With PBEsol on HSE06 geometries, we obtain for Mo on Ga's site in beta-Ga2O3 (space group C2/m) (charge +1, spin 1, on the Ga site with 6 O at a mean 2.00 Å, about C1 symmetry, nucleus: Ga with 4 O at 1.82 to 1.87 Å, 3.4 Å from the atom with the most spin) (remark: the isotropic part lacks core polarization) an isotropic ⁶⁹Ga hyperfine coupling a of 46.7 MHz and an axial ⁶⁹Ga hyperfine coupling b (A∥ = a + 2b) of 1.82 MHz.
Calculations on polar orthorhombic ZrO2 (space group 29) with cation-site Lu at 6.25% and compensating O vacancies on 1.56% of the O sublattice (coherent with the (111) plane of the polar phase at -2% biaxial strain, in its own most stable orientation, one SQS supercell (Zr30Lu2O63)) with r2SCAN+rVV10 yield a mean Bader charge of Lu of 2.20 e, a mean Bader charge of Zr of 2.68 e and a mean Bader charge of O of -1.35 e.
Calculations on Ta on Hf's site next to interstitial H in HfZrO4 (space group Pc) (polar orthorhombic phase, Hf and Zr in alternate (001) planes, charge 0) with DFT-r2SCAN yield a Bader charge of Zr (one atom 3.1 Å from the defect's centre) of 2.67 e, a Bader charge of O (mean over 2 atoms 3.3 Å from the defect's centre) of -1.34 e, a Bader charge of O (one atom 3.5 Å from the defect's centre) of -1.32 e, a Bader charge of Hf (one atom 3.7 Å from the defect's centre) of 2.65 e and a Bader charge of Hf (one atom 5.4 Å from the defect's centre) of 2.67 e.
With harmonic transition-state theory on rev-vdW-DF2, we obtain for the reaction Ru(cymene)(tmm)* → Ru(cymene)* + tmm* on Ru(0001) precovered with 5.0 O per nm² (1.59 nm² cell, cymene: p-cymene, tmm: trimethylenemethane) (remark: this method missed its lab check on clean surfaces' barriers; the path may rise further; only an estimate, as no saddle converged; may be too fast, as any rise to the separated fragments isn't counted) a log10 of the forward rate constant in s⁻¹ (200 °C) of 0.4, a log10 of the forward rate constant in s⁻¹ (300 °C) of 2.6 and a log10 of the forward rate constant in s⁻¹ (400 °C) of 4.2.
Calculations on the aqueous cleavage of the Si-P bond of SiH2(OH)-PH2 (a cluster model of phosphorus-doped silicon) by HF2⁻ with NH4⁺ (explicit solvation by 3 extra waters, 1 molar etchant in preassociated form, associative channel) with PBE0-D3(BJ)/SMD//B3LYP-D4 (remark: this method missed its lab check; the change with temperature is unreliable) yield a log10 of the Eyring rate per bond in s⁻¹ (80 °C, 1 mol/L of preassociated etchant) of 3.5.
With ωB97X-D3(BJ), we obtain for the reactant complex of the gas-phase protolysis Ti(CH3CH(CH3)O)4 + HI → Ti(CH3CH(CH3)O)3I + CH3CH(CH3)OH (spin multiplicity 1) a H-O distance (bond that the reaction forms) of 1.07 Å and a H-O Mayer bond order (bond that the reaction forms) of 0.62.
With ωB97M-V//ωB97X-D3(BJ), we obtain for gaseous CrCp(NO) (name: (cyclopentadienyl)(nitrosyl)chromium) (remark: not checked against measurements; a ground state's spin is unsure; spin-contaminated) an adiabatic electron affinity of 1.40 eV.
With DFT-PBEsol, we obtain for cubic SrF2 (space group Fm-3m) (fluorite, sheared on the (001) plane in the [110] direction, all other stresses relaxed to zero) a true shear stress (at 1.4% shear strain) of 0.44 GPa, a true shear stress (at 3.5% shear strain) of 1.10 GPa, a true shear stress (at 7% shear strain) of 2.17 GPa, a true shear stress (at 10.5% shear strain) of 3.18 GPa, a true shear stress (at 14% shear strain) of 4.08 GPa and a true shear stress (at 17.5% shear strain) of 4.87 GPa.
Calculations on a Ga atom (bonded to 2 N at 1.89 to 1.94 Å and 1 Ga at 2.46 Å; 2.8 Å from the defect's centre; 1.9 Å into the GaN from the interface) at an N vacancy with added 2 H (charge +3; 0.3 Å into the amorphous SiO2 from the interface) in a stack of SiO2 layer on the (1-100) surface of GaN with r2SCAN ΔSCF on HSE06 geometries (remark: atoms' shifts narrowly missed their lab check; one small model of the interface; atoms move off their sites; the passivant doesn't stay bonded at the defect; a lower structure may be missing; a final state kept from drawing electrons into an empty level) yield a core-level Ga 2p binding-energy shift (relative to the mean line inside the GaN without the defect) of 1.55 eV.
Calculations on the reaction MoO2Br2* + Si* → MoO2Br* + SiBr* on Si-terminated Mo3Si(110) precovered with 17.7 Si per nm² (slab cell with a surface area of 1.35 nm²) with r2SCAN+rVV10//rev-vdW-DF2 (remark: the same calculation in rev-vdW-DF2 missed its lab check on clean surfaces' barriers; the surface itself rearranges; the layer rearranges into a higher form than its reference, and a lower one may exist; the search may have missed a lower arrangement of the layer; a lower path, on which other bonds change too, may exist) yield a reverse activation barrier from the separately adsorbed products of 1.16 eV and an energy of the transition state less that on the clean surface, both relative to the gas of 0.83 eV.
Calculations on an N atom (in C16H41HfN4; bonded to H, 2 C and Hf; donating an H bond to O) of reacted Hf(NEt2)4 (turned into C16H41HfN4 (with H from the slab, on O)) on hydroxyl-covered monoclinic ZrO2(-111) with a bridging OH density of 4.5 × 10¹⁴ cm⁻² (surface coverage 0.56 nm⁻²) with r2SCAN ΔSCF on r2SCAN+rVV10 geometries (remark: not checked against measurements; other products may be lower) yield a core-level N 1s binding-energy shift (relative to N bonded to 2 C and Hf in gaseous Hf(NEt2)4) of 1.48 eV, an initial-state part of the N 1s shift (relative to N bonded to 2 C and Hf in gaseous Hf(NEt2)4) of 1.92 eV and a final-state (screening) part of the N 1s shift (relative to N bonded to 2 C and Hf in gaseous Hf(NEt2)4) of -0.44 eV.
Calculations on an O atom (bonded to 1 In, 1 Ga and 1 Zn; to 2 In, 1 Ga and 1 Zn without the defect; 2.63 Å from the defect) at an O vacancy with one H 3.1 Å away (charge -1; as H on metal; the missing O was bonded to 1 In, 1 Ga and 2 Zn; the metals nearest to the vacant site are In at 1.7 Å, In at 2.1 Å, Zn at 2.2 Å, Ga at 2.7 Å and Zn at 3.2 Å) in amorphous In-Ga-Zn-O (In:Ga:Zn = 1:1:2) with LAK on r2SCAN geometries (remark: such values missed their lab check; a learned potential made the glass; metals trap two of the electrons, and in HSE06 such forms are almost never as stable as charge +1; includes a lasting rearrangement of the glass; the sign means little, as η is near 1) yield a quadrupole coupling C_Q of ¹⁷O of 3.08 MHz.